Computed values

gaseous ZnMeI | PBE0-D3(BJ) | Zn-C distance (centre to ligand) 1.920 Å | Zn-I distance (centre to ligand) 2.415 Å | intrinsic atomic orbital charge on the central Zn 1.16 e | Bader charge on the central Zn 0.80 e
ligand-exchange pathway from Pt(CH3)2(CO)2 + Zn(C2H5)2 to Pt(C2H5)(CH3)(CO)2 + Zn(C2H5)(CH3) in the gas phase | ωB97X-D3(BJ) | Zn-C distance (new bond in the second product) 1.94 Å | Zn-C Mayer bond order (new bond in the second product) 1.01 | Hirshfeld charge on the Zn in the second product 0.48 e
the reactant complex of the gas-phase ligand exchange Ni(CH2CHCH2)2 + Zn(C2H5)2 → Ni(CH2CHCH2)(C2H5) + Zn(CH2CHCH2)(C2H5), singlet | ωB97X-D3(BJ) | Zn-C distance (bond that the reaction forms) 2.72 Å | Zn-C Mayer bond order (bond that the reaction forms) 0.11
gaseous ZnMe(SH) | PBE0-D3(BJ) | Zn-C distance (centre to ligand) 1.919 Å | Zn-S distance (centre to ligand) 2.159 Å | intrinsic atomic orbital charge on the central Zn 1.18 e | Bader charge on the central Zn 0.84 e